Calculated properties

Cu (space group No. 225), substitutional antimony atom, 1 in 27 by mBEEF (remark: doubtful: it includes the strain energy of another functional's geometry) → energy of substitution 0.4 eV
CaPd12Sn3 (space group No. 123), lead incorporated on the tin sublattice (site 2 of 2), 1 in 6 by PBEsol → energy of substitution 1.0 eV
Sc2TiRh5B2 (space group P4/mbm), Hf substituting for Sc, 1 in 8 by MACE-MPA-0 (machine-learned potential) → energy of substitution 0.2 eV
Cu10Sn3 (space group P63/m), Ni substituting for Cu (site 2 of 4), 1 in 20 by SevenNet-l3i5 (machine-learned potential) → energy of substitution -0.1 eV
BaBr2F8 (space group No. 82), chlorine incorporated on the fluorine sublattice (site 2 of 4), 1 in 32 by PBEsol → energy of substitution 1.8 eV
AgAl (space group No. 227), indium incorporated on the aluminum sublattice, 1 in 16 by PBEsol → energy of substitution 0.4 eV
Si2C (space group No. 8), sulfur incorporated on the carbon sublattice (site 1 of 4), 1 in 12 by r²SCAN → energy of substitution 1.3 eV
W5MoIr5Cu (space group No. 6), rhenium incorporated on the tungsten sublattice (site 5 of 5), 1 in 10 by optB86b-vdW (remark: doubtful: it includes the strain energy of another functional's geometry) → energy of substitution -0.1 eV
MgCd3Hg3S7 (space group P1), Ga substituting for Hg (site 1 of 3), 1 in 6 by LDA (remark: doubtful: it includes the strain energy of another functional's geometry) → energy of substitution -0.4 eV
VCo3 (space group Pm-3m), Ge substituting for V, 1 in 8 by SOGGA → energy of substitution 0.1 eV
ZnO (space group No. 216), cadmium incorporated on the zinc sublattice, 1 in 16 by optB88-vdW (remark: doubtful: it includes the strain energy of another functional's geometry) → energy of substitution 1.1 eV
LaAg3Al (space group I4mm), Ge substituting for Al, 1 in 5 by r²SCAN → energy of substitution -0.5 eV